Simulation summary

[HSE06+D3(BJ)] near-interfacial O-DB (backed by 2 Al, H added) in the amorphous Al2O3/1L-MoS2 stack, 2.0 Å from interface 2 on the amorphous Al2O3 side (remark: one site in one model; a lower structure may be missing; a lower state of another sort isn't counted; not checked against measurements): energy required to remove the H atom to a free neutral atom at fixed defect charge 0 = 5.21 eV, binding energy (positive if bound) relative to a free H atom (Fermi level at mid-gap of monolayer MoS2) = 4.71 eV, binding energy (positive if bound) relative to a free H atom (Fermi level at the CBM of monolayer MoS2) = 3.65 eV
[DFT (LDA)] wurtzite AlN alloyed with Li and Ta at 16.7% and 16.7% of the cation sites, respectively, 0 GPa, Al32Li8Ta8N48 quasirandom supercell, single configuration (remark: not checked against measurements): unit-cell dimension a = 3.225 Å, cell parameter c = 4.684 Å
[optB88-vdW//rev-vdW-DF2] Mo(110) with adsorbed Zn(C2H5)F (remark: the same calculation in rev-vdW-DF2 missed its lab check on binding energies; some starts fell apart, so it may be short-lived): harmonic free energy of adsorption at 10 Pa and 200 °C = -0.58 eV, harmonic free energy of adsorption at 10 Pa and 300 °C = -0.31 eV, harmonic free energy of adsorption at 10 Pa and 400 °C = -0.05 eV
[hybrid DFT (HSE06)] α-quartz SiO2 in P3221, Fe on Si's site, charge -1, spin 5/2, about C2 symmetry, nucleus: Si with 4 O at 1.58 to 1.63 Å, 3.14 Å from the atom with the most spin, mean of 2 alike (remark: the isotropic part lacks core polarization): A_iso(²⁹Si) = -5.31 MHz, anisotropic ²⁹Si hyperfine constant b (A∥ = a + 2b) = -0.72 MHz
[r2SCAN+rVV10] wurtzite Al0.67Sc0.33N with La on 16.7% of the cation sites, (0001) film at -2% biaxial strain, one quasi-random Al24Sc16La8N48 cell, uniform polarization reversal through the layered hexagonal structure: volume per cation site at the transition state = 24.34 Å3, c/a ratio at the transition state = 1.497, calculated band gap E_g (at the transition state) = 1.8 eV
[harmonic transition-state theory on RPBE//rev-vdW-DF2] SiCl2F2* dissociation to SiClF2* + Cl* over the Ru/Si-terminated CsCl-type RuSi(110) slab: 300 °C reverse rate constant per site at unit coverages, log10(k/s⁻¹) = -2.2, log10 of the reactive sticking probability at 300 °C = -16.9
[DD-r2SCAN] rock-salt magnesium oxide, titanium on the magnesium site (TiMg), minimum-energy configuration at every charge state (remark: the supercell may bias an open shell's anisotropy; not checked against measurements): triply degenerate eigenvalue of the elastic dipole tensor (q = 0, > 0 for dilatation of the crystal) = 4.7 eV
[HISS] V_O with added N near the a-Al2O3/a-InGaZn4O7 interface, 0.7 Å from interface 1 on the amorphous Al2O3 side (remark: one site in one model; includes a wider rearrangement of the stack; a lower structure may be missing; not checked against measurements): energy change on passivation, atoms exchanged with N2 molecules, Fermi level at midgap of amorphous InGaZn4O7 (negative if exothermic) = 3.22 eV, passivation reaction energy at the midgap Fermi level of amorphous InGaZn4O7, NH3 consumed and 3/2 H2 formed (negative if exothermic) = 4.44 eV
[r2SCAN ΔSCF on r2SCAN+rVV10 geometries] clean CoSi2(111) with the surface stacking sequence Si/Co/Si, N atom (bonded to 3 H, and to Si of the surface) of intact adsorbed NH3, at a coverage of 0.91/nm² (remark: not checked against measurements): ΔE_B(N 1s) relative to N bound to 3 H in NH3(g), with the adsorbate-free work function φ added to the Fermi-referenced E_B = 1.05 eV, initial-state N 1s CLS vs N bonded to 3 H in NH3(g), after adding Φ of the adsorbate-free surface = 4.38 eV, core-hole relaxation component of the nitrogen 1s binding energy shift relative to N bonded to 3 H in an isolated NH3 molecule, vacuum-aligned by adding the work function of the adsorbate-free slab = -3.33 eV
[DFT (PBEsol)] wurtzite GaN alloyed with Gd at 16.7% of the cation sites, (0001) film, -2% epitaxial strain, one Ga40Gd8N48 SQS supercell (remark: not checked against measurements): open-circuit LA velocity along c, v_L^D = 6.76 km s⁻¹
[PBE0-D3(BJ)/SMD//B3LYP-D4] Si-Si bond cleavage in Si(SiH3)2F-SiH3 (a cluster model of silicon) by HF in aqueous solution, 3 additional explicit water molecules, 1 M etchant, associative mechanism (remark: this method missed its lab check; the change with temperature is unreliable; the vibrations don't confirm a saddle): log10 of the Eyring rate constant per bond (s⁻¹) at 80 °C and 1 M etchant = -2.5
[r2SCAN+rVV10//rev-vdW-DF2] Al(C2H5)3 adsorbed on Al/Ni-terminated NiAl(110) precovered with 3.0 (Cp) per nm², 1.64 nm² cell (remark: the same calculation in rev-vdW-DF2 missed its lab check on clean surfaces): adsorbate binding energy (negative = attractive) = -1.07 eV